Calculated properties

compound & case & theory & remark & result \\
\hline
gas-phase ligand exchange between Zr(N(CH$_3$)$_2$)4 and Si$_2$H$_6$ yielding Zr(N(CH$_3$)$_2$)3(SiH$_3$) and SiH$_3$N(CH$_3$)$_2$ & - & transition-state theory with Eckart tunneling on r2SCAN-D4//ωB97X-D3(BJ) & not checked against measurements & log10 rate constant (cm3 molecule-1 s-1, 100 °C, high-P limit) -24.3; log10 rate constant (cm3 molecule-1 s-1, 200 °C, high-P limit) -22.6; log10 rate constant (cm3 molecule-1 s-1, 300 °C, high-P limit) -21.5; log10 rate constant (cm3 molecule-1 s-1, 400 °C, high-P limit) -20.6 \\
the gas-phase reaction Ru(cymene) + C6H5OH → RuH(OC6H5)(cymene) & second reactant: a molecular model of a phenolic hydroxyl; surface modeled: an oxidised carbon mask, or a resist; cymene: p-cymene & transition-state theory with Eckart tunneling on ωB97M-V//ωB97X-D3(BJ) (ωB97X-V for some structures) & not checked against measurements; another of the model's groups binds in the highest saddle, which may lie too low; needs a change of spin, so may be far slower; another path, which needs no crossing of spins, may set the rate; overstated, as the saddle lies below the reactants & log10(k$_∞$/cm³ molecule⁻¹ s⁻¹) at 100 °C on the singlet surface -9.9; log10(k$_∞$/cm³ molecule⁻¹ s⁻¹) at 200 °C on the singlet surface -11.3; log10(k$_∞$/cm³ molecule⁻¹ s⁻¹) at 300 °C on the singlet surface -12.3; log10(k$_∞$/cm³ molecule⁻¹ s⁻¹) at 400 °C on the singlet surface -13.0 \\
the gas-phase protolysis MoF5 + HCOOH → Mo(HCOO)F4 + HF & - & transition-state theory with Eckart tunneling on CCSD(T)//ωB97X-D3(BJ) & the same calculation in ωB97M-V missed its lab check on rates; a lower saddle may exist; overstated, as the saddle lies below the reactants; its basis overbinds saddles with such heavy atoms, so the barrier is probably too low & log10 rate constant (cm3 molecule-1 s-1, 100 °C, high-P limit) -12.3; log10 rate constant (cm3 molecule-1 s-1, 200 °C, high-P limit) -12.7; log10 rate constant (cm3 molecule-1 s-1, 300 °C, high-P limit) -13.0; log10 rate constant (cm3 molecule-1 s-1, 400 °C, high-P limit) -13.1 \\
the gas-phase abstraction SiCl(CH3)3 + O → SiCl(CH2)(CH3)2 + OH & - & transition-state theory with Eckart tunneling on CCSD(T)//ωB97X-D3(BJ) & this method's rates of abstraction were about tenfold off measurements & log10 rate constant (cm3 molecule-1 s-1, 100 °C, high-P limit) -16.0; log10 rate constant (cm3 molecule-1 s-1, 200 °C, high-P limit) -15.2; log10 rate constant (cm3 molecule-1 s-1, 300 °C, high-P limit) -14.6; log10 rate constant (cm3 molecule-1 s-1, 400 °C, high-P limit) -14.2 \\
gas-phase reaction Rh[MeC(NMe)2](CO)$_2$ + F → Rh(CH$_3$NC(CH$_3$)NCH$_2$)(CO)$_2$ + HF & Me-amd: N,N'-dimethylacetamidinate & transition-state theory with Eckart tunneling on r2SCAN-D4//ωB97X-D3(BJ) & not checked against measurements; in ωB97M-V at 300 °C it's limited by collisions, so only an upper bound; a lower saddle may exist; overstated, as the saddle lies below the reactants & log10 rate constant (cm3 molecule-1 s-1, 100 °C, high-P limit) -9.3; log10 rate constant (cm3 molecule-1 s-1, 200 °C, high-P limit) -9.2; log10 rate constant (cm3 molecule-1 s-1, 300 °C, high-P limit) -9.2; log10 rate constant (cm3 molecule-1 s-1, 400 °C, high-P limit) -9.2 \\
Ta(CH$_3$)$_3$Cl$_2$ + GeH$_2$ → Ta(GeH$_2$CH$_3$)(CH$_3$)$_2$Cl$_2$ (insertion, gas phase) & - & transition-state theory with Eckart tunneling on r2SCAN-D4//ωB97X-D3(BJ) & the same calculation in ωB97M-V missed its lab check on rates; part of the path wasn't followed, so the barrier may be higher; overstated, as the saddle lies below the reactants; may be far slower at low pressure & log10 rate constant (cm3 molecule-1 s-1, 100 °C, high-P limit) -12.5; log10 rate constant (cm3 molecule-1 s-1, 200 °C, high-P limit) -12.8; log10 rate constant (cm3 molecule-1 s-1, 300 °C, high-P limit) -12.9; log10 rate constant (cm3 molecule-1 s-1, 400 °C, high-P limit) -12.9 \\
gas-phase reaction MoO2(acac)2 + SiH(NH2)3 → MoH(O)2(acac) + Si(NH2)3(OC(CH3)(CHC(O)(CH3))) & second reactant: a molecular model of a hydride on nitride; surface modeled: silicon nitride; acac: acetylacetonate & transition-state theory with Eckart tunneling on r2SCAN-D4//ωB97X-D3(BJ) (ωB97X-V for some structures) & not checked against measurements; part of the path wasn't followed, so the barrier may be higher & log10 rate constant (cm3 molecule-1 s-1, 100 °C, high-P limit) -32.2; log10 rate constant (cm3 molecule-1 s-1, 200 °C, high-P limit) -28.8; log10 rate constant (cm3 molecule-1 s-1, 300 °C, high-P limit) -26.5; log10 rate constant (cm3 molecule-1 s-1, 400 °C, high-P limit) -24.9 \\
the gas-phase silylation RuCl4 + SiHCl3 → Ru(SiCl3)Cl3 + HCl & - & transition-state theory with Eckart tunneling on PW6B95-D3(BJ)//ωB97X-D3(BJ) & not checked against measurements; a ground state's spin is unsure & log10 rate constant (cm3 molecule-1 s-1, 100 °C, high-P limit) -28.5; log10 rate constant (cm3 molecule-1 s-1, 200 °C, high-P limit) -25.5; log10 rate constant (cm3 molecule-1 s-1, 300 °C, high-P limit) -23.6; log10 rate constant (cm3 molecule-1 s-1, 400 °C, high-P limit) -22.1 \\
ligand redistribution Mo(C$_2$H$_5$)Cl$_3$(g) + Zn(C$_2$H$_5$)$_2$(g) → Mo(C$_2$H$_5$)$_2$Cl$_2$(g) + Zn(C$_2$H$_5$)Cl(g) & - & transition-state theory with Eckart tunneling on PBE0-D3(BJ)//ωB97X-D3(BJ) & not checked against measurements; overstated, as the saddle lies below the reactants & log10 rate constant (cm3 molecule-1 s-1, 100 °C, high-P limit) -18.0; log10 rate constant (cm3 molecule-1 s-1, 200 °C, high-P limit) -17.8; log10 rate constant (cm3 molecule-1 s-1, 300 °C, high-P limit) -17.6; log10 rate constant (cm3 molecule-1 s-1, 400 °C, high-P limit) -17.4 \\
ligand redistribution SiF$_3$CH$_2$CH$_3$(g) + Zn(C$_2$H$_5$)$_2$(g) → SiF$_2$(CH$_2$CH$_3$)$_2$(g) + Zn(C$_2$H$_5$)F(g) & - & transition-state theory with Eckart tunneling on PW6B95-D3(BJ)//ωB97X-D3(BJ) & not checked against measurements & log10 rate constant (cm3 molecule-1 s-1, 100 °C, high-P limit) -29.6; log10 rate constant (cm3 molecule-1 s-1, 200 °C, high-P limit) -26.7; log10 rate constant (cm3 molecule-1 s-1, 300 °C, high-P limit) -24.8; log10 rate constant (cm3 molecule-1 s-1, 400 °C, high-P limit) -23.5 \\
gas-phase protolysis TaH2Cp2Cl + HCl → TaHCp2Cl2 + H2 & - & transition-state theory with Eckart tunneling on PBE0-D3(BJ)//ωB97X-D3(BJ) & the same calculation in ωB97M-V missed its lab check on rates & log10 rate constant (cm3 molecule-1 s-1, 100 °C, high-P limit) -21.7; log10 rate constant (cm3 molecule-1 s-1, 200 °C, high-P limit) -20.0; log10 rate constant (cm3 molecule-1 s-1, 300 °C, high-P limit) -18.8; log10 rate constant (cm3 molecule-1 s-1, 400 °C, high-P limit) -17.9 \\
ligand redistribution TaF$_5$(g) + SiCl(CH$_3$)$_3$(g) → TaClF$_4$(g) + SiF(CH$_3$)$_3$(g) & - & transition-state theory with Eckart tunneling on PW6B95-D3(BJ)//ωB97X-D3(BJ) & not checked against measurements & log10 rate constant (cm3 molecule-1 s-1, 100 °C, high-P limit) -18.8; log10 rate constant (cm3 molecule-1 s-1, 200 °C, high-P limit) -17.9; log10 rate constant (cm3 molecule-1 s-1, 300 °C, high-P limit) -17.4; log10 rate constant (cm3 molecule-1 s-1, 400 °C, high-P limit) -17.0 \\
gas-phase H/Cl exchange between molybdenocene dihydride and SiCl$_4$, forming Cp2MoHCl and SiHCl$_3$ & - & transition-state theory with Eckart tunneling on ωB97M-V//ωB97X-D3(BJ) & not checked against measurements & log10 rate constant (cm3 molecule-1 s-1, 100 °C, high-P limit) -34.3; log10 rate constant (cm3 molecule-1 s-1, 200 °C, high-P limit) -30.3; log10 rate constant (cm3 molecule-1 s-1, 300 °C, high-P limit) -27.6; log10 rate constant (cm3 molecule-1 s-1, 400 °C, high-P limit) -25.7 \\
gas-phase abstraction from ZrCl$_4$ by GeH$_3$ to form ZrCl$_3$ and GeH$_3$Cl & - & transition-state theory with Eckart tunneling on PW6B95-D3(BJ)//ωB97X-D3(BJ) & not checked against measurements & log10 rate constant (cm3 molecule-1 s-1, 100 °C, high-P limit) -19.1; log10 rate constant (cm3 molecule-1 s-1, 200 °C, high-P limit) -17.8; log10 rate constant (cm3 molecule-1 s-1, 300 °C, high-P limit) -17.0; log10 rate constant (cm3 molecule-1 s-1, 400 °C, high-P limit) -16.4 \\
ligand redistribution Rh(CH$_2$CHCH$_2$)$_3$(g) + Zn(C$_2$H$_5$)$_2$(g) → Rh(CH$_2$CHCH$_2$)$_2$(C$_2$H$_5$)(g) + Zn(CH$_2$CHCH$_2$)(C$_2$H$_5$)(g) & - & transition-state theory with Eckart tunneling on r2SCAN-D4//ωB97X-D3(BJ) & not checked against measurements; part of the path wasn't followed, so the barrier may be higher; a lower saddle may exist & log10 rate constant (cm3 molecule-1 s-1, 100 °C, high-P limit) -21.7; log10 rate constant (cm3 molecule-1 s-1, 200 °C, high-P limit) -20.7; log10 rate constant (cm3 molecule-1 s-1, 300 °C, high-P limit) -19.9; log10 rate constant (cm3 molecule-1 s-1, 400 °C, high-P limit) -19.4 \\
the gas-phase protolysis SiH3N(CH3)2 + CH3SH → SiH3SCH3 + HN(CH3)2 & - & transition-state theory with Eckart tunneling on r2SCAN-D4//ωB97X-D3(BJ) & the same calculation in ωB97M-V missed its lab check on rates; part of the path wasn't followed, so the barrier may be higher & log10 rate constant (cm3 molecule-1 s-1, 100 °C, high-P limit) -21.9; log10 rate constant (cm3 molecule-1 s-1, 200 °C, high-P limit) -20.4; log10 rate constant (cm3 molecule-1 s-1, 300 °C, high-P limit) -19.4; log10 rate constant (cm3 molecule-1 s-1, 400 °C, high-P limit) -18.6 \\
the gas-phase protolysis HfI4 + CH3C(O)OH → Hf(CH3C(O)O)I3 + HI & - & transition-state theory with Eckart tunneling on PW6B95-D3(BJ)//ωB97X-D3(BJ) & the same calculation in ωB97M-V missed its lab check on rates & log10 rate constant (cm3 molecule-1 s-1, 100 °C, high-P limit) -15.0; log10 rate constant (cm3 molecule-1 s-1, 200 °C, high-P limit) -14.9; log10 rate constant (cm3 molecule-1 s-1, 300 °C, high-P limit) -14.8; log10 rate constant (cm3 molecule-1 s-1, 400 °C, high-P limit) -14.7 \\
gas-phase formation of Pt(OOH)F$_5$ and HF from PtF$_6$ and H$_2$O$_2$ by protonolysis & - & transition-state theory with Eckart tunneling on CCSD(T)//ωB97X-D3(BJ) & the same calculation in ωB97M-V missed its lab check on rates; in ωB97M-V at 300 °C it's limited by collisions, so only an upper bound; overstated, as the saddle lies below the reactants; strong spin-orbit coupling is left out; its basis overbinds saddles with such heavy atoms, so the barrier is probably too low & log10 rate constant (cm3 molecule-1 s-1, 100 °C, high-P limit) -9.4; log10 rate constant (cm3 molecule-1 s-1, 200 °C, high-P limit) -9.3; log10 rate constant (cm3 molecule-1 s-1, 300 °C, high-P limit) -9.3; log10 rate constant (cm3 molecule-1 s-1, 400 °C, high-P limit) -9.3 \\
gas-phase protolysis Cu(dmap)2 + HN(CH3)2 → Cu(N(CH3)2)(dmap) + Hdmap & Hdmap: 1-dimethylamino-2-propanol, dmap: 1-dimethylamino-2-propoxide & transition-state theory with Eckart tunneling on PW6B95-D3(BJ)//ωB97X-D3(BJ) & the same calculation in ωB97M-V missed its lab check on rates & log10 rate constant (cm3 molecule-1 s-1, 100 °C, high-P limit) -21.9; log10 rate constant (cm3 molecule-1 s-1, 200 °C, high-P limit) -20.5; log10 rate constant (cm3 molecule-1 s-1, 300 °C, high-P limit) -19.5; log10 rate constant (cm3 molecule-1 s-1, 400 °C, high-P limit) -18.8 \\
gas-phase silylation Hf(N(CH3)2)3Cp + Si2H6 → Hf(N(CH3)2)2(SiH3)Cp + SiH3N(CH3)2 & - & transition-state theory with Eckart tunneling on PW6B95-D3(BJ)//ωB97X-D3(BJ) & not checked against measurements & log10 rate constant (cm3 molecule-1 s-1, 100 °C, high-P limit) -26.0; log10 rate constant (cm3 molecule-1 s-1, 200 °C, high-P limit) -24.2; log10 rate constant (cm3 molecule-1 s-1, 300 °C, high-P limit) -22.9; log10 rate constant (cm3 molecule-1 s-1, 400 °C, high-P limit) -22.0 \\
gas-phase protolysis Sc(Me-amd)3 + N2H4 → Sc(Me-amd)2(NH2NH) + HMe-amd & HMe-amd: N,N'-dimethylacetamidine, Me-amd: N,N'-dimethylacetamidinate & transition-state theory with Eckart tunneling on r2SCAN-D4//ωB97X-D3(BJ) & the same calculation in ωB97M-V missed its lab check on rates; overstated, as the saddle lies below the reactants & log10 rate constant (cm3 molecule-1 s-1, 100 °C, high-P limit) -14.3; log10 rate constant (cm3 molecule-1 s-1, 200 °C, high-P limit) -12.7; log10 rate constant (cm3 molecule-1 s-1, 300 °C, high-P limit) -12.2; log10 rate constant (cm3 molecule-1 s-1, 400 °C, high-P limit) -12.5 \\
gas-phase formation of Pt(CH$_3$O)$_2$(CO)$_2$ and HCl from Pt(CH$_3$O)Cl(CO)$_2$ and CH$_3$OH by protonolysis & - & transition-state theory with Eckart tunneling on r2SCAN-D4//ωB97X-D3(BJ) & the same calculation in ωB97M-V missed its lab check on rates; a lower saddle may exist & log10 rate constant (cm3 molecule-1 s-1, 100 °C, high-P limit) -21.2; log10 rate constant (cm3 molecule-1 s-1, 200 °C, high-P limit) -19.8; log10 rate constant (cm3 molecule-1 s-1, 300 °C, high-P limit) -18.9; log10 rate constant (cm3 molecule-1 s-1, 400 °C, high-P limit) -18.2 \\
the gas-phase oxidative addition Ru(acac)2(CO) + CH3CH2I → Ru(C2H5)(acac)2I(CO) & acac: acetylacetonate & transition-state theory with Eckart tunneling on r2SCAN-D4//ωB97X-D3(BJ) & the same calculation in ωB97M-V missed its lab check on rates; part of the path wasn't followed, so the barrier may be higher; may be far slower at low pressure; backside and radical paths weren't searched & log10 rate constant (cm3 molecule-1 s-1, 100 °C, high-P limit) -24.5; log10 rate constant (cm3 molecule-1 s-1, 200 °C, high-P limit) -22.6; log10 rate constant (cm3 molecule-1 s-1, 300 °C, high-P limit) -21.3; log10 rate constant (cm3 molecule-1 s-1, 400 °C, high-P limit) -20.4 \\
the gas-phase oxygen transfer RhCl(PF3)2 + N2O → RhOCl(PF3)2 + N2 & - & transition-state theory with Eckart tunneling on ωB97M-V//ωB97X-D3(BJ) & this method missed its lab check on rates; spin-contaminated; a lower saddle may exist; needs a change of spin, so may be far slower; a far lower saddle may exist & log10(k$_∞$/cm³ molecule⁻¹ s⁻¹) at 100 °C on the singlet surface -32.4; log10(k$_∞$/cm³ molecule⁻¹ s⁻¹) at 200 °C on the singlet surface -28.3; log10(k$_∞$/cm³ molecule⁻¹ s⁻¹) at 300 °C on the singlet surface -25.5; log10(k$_∞$/cm³ molecule⁻¹ s⁻¹) at 400 °C on the singlet surface -23.5 \\